{"formula": "clean GaAs(110)", "case": "surface As atom (bonded to 3 Ga and As; 0.2 Å below the adsorbate-free surface's top heavy atom) beside reacted N2O (split into N2 (with no bond to the surface) and O (on Ga)), θ = 0.74 nm⁻²", "xc": "PBEsol ΔSCF on r2SCAN+rVV10 geometries", "remark": "its lab check passed, but had no case like this; other products may be lower", "As 3d5/2 relative binding energy (substrate line set to zero) [eV]": 0.46}